DFT results

* SiGe (space group R-3m), (10-10) surface, 4.6 Å film, hydrogen-capped: DFT-PBE theoretical E_gap 1.99 eV; vs measured: Si0.5Ge0.5 (alloy, amorphous): optical gap = 1.43 eV (film, hydrogenated a-Si,Ge:H, about 50 at.% Ge, magnetron sputtered, Tauc plot)
* SnPtSe4 (space group C2/m), ultrathin sheet, 2 layers: PBE+D3(BJ) theoretical E_gap 0.56 eV